Calculated properties

Calculations on the reaction Pb(HCOO)* + F* → Pb vacancy + PbF(HCOO)(g) at a top Pb atom (originally bonded to 7 F) on β-phase PbF2(111) (lateral cell area of 1.35 nm²) with HSE06-D3(BJ)//r2SCAN+rVV10 (remark: not checked against measurements; may include a rearrangement of the surface; the vacancy's form may be peculiar to r2SCAN+rVV10) yield an energy cost of releasing the etch product from the surface into the gas phase of 2.72 eV. Calculations on a hexagonal wurtzite Zn0.67Mg0.33O(0001) slab between the C-terminated (111) surfaces of two TiC electrodes shorted together (single-domain film 8 cation planes thick, less abundant cation ordered in zigzag chains, TiC in the rock-salt structure strained to match the film) with RPBE on r2SCAN+rVV10 geometries (remark: not checked against measurements; the electrode is strained by up to 6.1%; an electrode reconstructed; an interface reacted; a band edge may be pinned at the Fermi level) yield an electric field across the film thickness (negative when opposing the polarisation) of -6.3 MV/cm. With r2SCAN+rVV10, we obtain for one triplet O2 molecule in borosilicate glass with four B to 15 Si (modelled as Si30B8O72) (at one cell's bottleneck, in a ring of 6 Si, 2 B and 8 O atoms, centred 2.05 Å from the nearest atom of the undisturbed glass, closest contact O to O 2.43 Å, at the transition state) (remark: the glass is a bond-switching model; the search can miss sites where the gas takes an electron or reacts) a guest harm. vib. freq. (highest, glass fixed) of 1620 cm^-1, a 2nd highest harmonic vibrational wavenumber of the guest in the rigid glass of 300 cm^-1, a guest harm. vib. freq. (3rd highest, glass fixed) of 250 cm^-1, a 4th highest harmonic vibrational wavenumber of the guest in the rigid glass of 160 cm^-1 and a 5th highest harmonic vibrational wavenumber of the guest in the rigid glass of 120 cm^-1. Calculations on adsorbed SiH3SiHSiH3 on Si-terminated Mo3Si(110) carrying 8.9 pre-adsorbed Cl per nm² (simulation cell of 1.35 nm² in the surface plane) with RPBE//rev-vdW-DF2 (remark: the same calculation in rev-vdW-DF2 missed its lab check on clean surfaces; the layer rearranges into a higher form than its reference, and a lower one may exist; an adsorbate has partly split) yield a ΔE_ads relative to the clean surface (positive = weaker adsorption) of 3.47 eV. With r²SCAN, we obtain for an O atom (bonded to 1 In and 2 Ga; 3.55 Å from the defect) at interstitial H (charge +1; as a hydroxyl; nearest metals Ga at 2.5 Å, In at 2.6 Å, Ga at 2.6 Å, Ga at 2.7 Å and In at 2.8 Å) in amorphous In-Ga oxide (In:Ga = 1:5) (remark: such values missed their lab check; a learned potential made the glass) a ¹⁷O QCC (C_Q) of 4.99 MHz and a ηQ of 0.59. Calculations on the reaction Ti(N(CH3)2)2Cl2* → Ti(CH3NCH2)(N(CH3)2)Cl2* + H* on Si-terminated C54-TiSi2(111) precovered with 5.1 I per nm² (simulation cell of 1.36 nm² in the surface plane) with harmonic transition-state theory on RPBE//rev-vdW-DF2 (remark: may be too fast, as any rise to the separated fragments isn't counted) yield a common logarithm of the reaction probability per surface collision from the gas phase at 300 °C, layer blocking not included of -22.4. With HISS, we obtain for a Ga dangling bond (backed by three N) after F addition, near the interface of Si3N4 on the polar faces of GaN (0.6 Å deep in GaN, interface 1, Ga-face (0001) GaN/Si3N4) (remark: one site in one model; the site was built around H, so may be tight; a lower structure may be missing; not checked against measurements) a dissociation energy for release of a free F atom, defect charge q = 0 in both initial and final states of 5.83 eV, a binding energy relative to an isolated F atom (positive if bound) with the Fermi level at the valence band maximum of GaN of 2.82 eV, an Eb vs. free F atom (EF = Ev + Eg/2 in GaN, > 0 if bound) of 4.85 eV and a binding energy relative to an isolated F atom with the Fermi level at the conduction band minimum of GaN (positive = bound) of 5.43 eV. With ωB97M-V//ωB97X-D3(BJ), we obtain for an intermediate of the gas-phase protolysis Pt(CH3O)F5 + CH3OH → Pt(CH3O)2F4 + HF (triplet, whose only reacting bonds are the old Pt-F and the new H-F) (remark: not checked against measurements; a species has a lower, rearranged form; strong spin-orbit coupling is left out) a ΔH(298 K) relative to separated reactants of -43.1 kJ mol⁻¹. With PBEsol, we obtain for a single titanium atom on the (0001) face of zirconium (remark: the same calculation in r2SCAN+rVV10 missed its lab check on barriers) an Ea for hopping along the fast-diffusion direction of 0.055 eV. Calculations on the reaction BH2* → BH* + H* (decomposition of an adsorbed fragment; the group's H moves to a surface Si atom that is bonded to its site) at the two atoms of one dimer (Si-BH2 and bare Si) on otherwise H-covered 3C-SiC(001)-2×1 (1.52 nm² cell) with RPBE//r2SCAN+rVV10 (remark: r2SCAN+rVV10 missed its lab check on barriers; other bonds change too; the surface rearranged as it relaxed) yield an activation barrier of 0.86 eV and a reverse barrier height Eb,rev of 0.96 eV. Calculations on an In atom (bonded to 5 O at 2.04 to 2.32 Å; 3.1 Å from the defect's centre; 0.5 Å into the amorphous InGaZn4O7 from the interface) at an O vacancy (charge +2; 2.0 Å into the amorphous InGaZn4O7 from the interface) in a stack of amorphous HfO2 on an amorphous InGaZn4O7 substrate with HSE06 (remark: one small model of the interface; includes a wider rearrangement of the stack; atoms move off their sites) yield an IAO atomic charge of indium in the electronic ground state of 1.14 e. Calculations on Ag on Ga's site in β-Ga2O3 [C2/m] (charge 0, spin 1, on the Ga site with 6 O at a mean 2.00 Å, about Cs symmetry, nucleus: O with 2 Ga at 1.81 to 1.82 Å and 1 Ag at 2.08 Å, 2.08 Å from the atom with the most spin) with HSE06 yield a ¹⁷O hyperfine coupling (Axx + Ayy + Azz)/3 of -46.6 MHz, an anisotropic ¹⁷O hyperfine coupling constant b (A∥ = a + 2b) of -11.8 MHz, a CQ(¹⁷O) of 7.56 MHz, a quadrupolar asymmetry parameter ηQ of 0.17, an atomic spin population (Voronoi partitioning) of 0.137 electrons and a s-projected spin magnetization within the atom's PAW sphere of 0.012 electrons.